Calculated properties

Compound & Space group & System & Method & Remark & Result \\
\hline
Al₈AgWTi₂ & P4mm, no. 99 & Ge atom occupying an Al lattice site (next to 8 Al and 4 W), 1 out of 16 & MS0 & - & density of states within about 0.4 eV of the Fermi level 0.530 states/eV per atom \\
Ca2Ni4ZnP3 & P-4m2 & neutral P-on-Ni antisite (site 1 of 3), 30-atom cell & HISS & - & density of states within about 0.4 eV of the Fermi level 0.265 states/eV per atom \\
ZnCaGe & P6₃/mmc, no. 194 & neutral Ge vacancy, supercell size: 24 atoms & r²SCAN & - & density of states within about 0.4 eV of the Fermi level 0.324 states/eV per atom \\
AgIr₂Mg₆ & P3̄m1, no. 164 & Al atom occupying a Mg lattice site (next to 4 Ir and 10 Mg), 1 out of 24 & HSE & - & density of states within about 0.4 eV of the Fermi level 0.343 states/eV per atom \\
Sn₃La₄ & I4̄3d, no. 220 & - & HISS & doubtful: the average over energy may be far from the value at the Fermi level itself, and can even change the other way & density of states within about 0.4 eV of the Fermi level 0.376 states/eV per atom \\
GaTaHf & Ima2, no. 46 & - & r²SCAN+SOC & - & density of states within about 0.4 eV of the Fermi level 0.441 states/eV per atom \\
TaWMoCo9 & R3m & - & LDA & - & density of states within about 0.4 eV of the Fermi level 0.951 states/eV per atom \\
Al₂CuYb & C2/m, no. 12 & - & GGA-PBEsol & doubtful: the average over energy may be far from the value at the Fermi level itself, and can even change the other way & density of states within about 0.4 eV of the Fermi level 2.594 states/eV per atom \\
AlGa₃Pt₄Ca₂ & P4̄m2, no. 115 & neutral Pt vacancy (site 3 of 3), supercell size: 30 atoms & HSE & - & density of states within about 0.4 eV of the Fermi level 0.362 states/eV per atom \\
Zr4N3 & C2/m & - & SOGGA11 & - & density of states within about 0.4 eV of the Fermi level 0.385 states/eV per atom \\
AgCu5P & P4/mmm & neutral Cu vacancy (11-fold site), 28-atom cell & MVS & - & density of states within about 0.4 eV of the Fermi level 0.319 states/eV per atom \\
Sc4RhPt2Pd & R-3m & Al substituting for Pt, 1 in 8 & GGA-PBEsol & - & density of states within about 0.4 eV of the Fermi level 0.608 states/eV per atom \\
Sc4Os7Ge6 & Im-3m & Ta substituting for Sc, 1 in 8 & GGA-PBEsol & - & density of states within about 0.4 eV of the Fermi level 0.646 states/eV per atom \\
Ni₃Co₈Ir & P3m1, no. 156 & Mn atom occupying a Ni lattice site (site 3 of 3), 16.7% Mn substitution & r²SCAN & - & density of states within about 0.4 eV of the Fermi level 0.810 states/eV per atom; spin polarisation near the Fermi level -58.23 %; net spin moment of the cell 37.49 μB; largest spin moment on one atom 3.536 μB \\
Sr3Pd3Ga2Sn & Amm2 & - & r²SCAN & doubtful: the cells may differ in a second way, such as a distortion that only some of them made, so their differences needn't come from the stated change & density of states within about 0.4 eV of the Fermi level 0.432 states/eV per atom; energy of mixing from SrPdGa and SrPdSn in the P-62m structure 0.826 meV/atom \\
Zn₂Au₂LaBa & P3̄m1, no. 164 & - & GGA-PBEsol & - & density of states within about 0.4 eV of the Fermi level 0.709 states/eV per atom \\
Cu₃Rh₃S₈ & R3̄m, no. 166 & - & GGA-PBEsol & - & density of states within about 0.4 eV of the Fermi level 0.634 states/eV per atom \\
Hf₃CSb & Cmcm, no. 63 & Cl atom occupying a C lattice site, 1 out of 6 & HSE & - & density of states within about 0.4 eV of the Fermi level 0.314 states/eV per atom \\
IrGe₄ & P3₁21, no. 152 & Na atom occupying a Ge lattice site (site 2 of 3), 1 out of 24 & r²SCAN+D3(BJ) & - & density of states within about 0.4 eV of the Fermi level 0.270 states/eV per atom \\
MoW₂Ta₃ & Cmmm, no. 65 & Ag atom occupying a Mo lattice site, 25% Ag substitution & HSE & - & density of states within about 0.4 eV of the Fermi level 0.525 states/eV per atom \\
Mn₂YGe₂ & I4/mmm, no. 139 & neutral native Y interstitial, supercell size: 25 atoms & HSE & - & density of states within about 0.4 eV of the Fermi level 0.334 states/eV per atom; spin polarisation near the Fermi level -42.34 %; net spin moment of the cell 37.27 μB; largest spin moment on one atom 3.994 μB \\
Ga₄Cu₂Au₃Ag & Amm2, no. 38 & - & r²SCAN & - & density of states within about 0.4 eV of the Fermi level 0.290 states/eV per atom; energy of mixing from Ag2CuGa2 and Au2CuGa2 in the I4mm structure -4.526 meV/atom \\
B20 AlPt & P2₁3, no. 198 & Fe atom occupying a Pt lattice site, 1 out of 16 & BEEF-vdW & - & density of states within about 0.4 eV of the Fermi level 0.311 states/eV per atom; spin polarisation near the Fermi level -23.64 %; net spin moment of the cell 2.036 μB; largest spin moment on one atom 1.780 μB \\
CuLa₄O₇ & C2/m, no. 12 & Hf atom occupying a La lattice site (8-fold site), 1 out of 12 & vdW-DF3-opt1 & - & density of states within about 0.4 eV of the Fermi level 0.096 states/eV per atom \\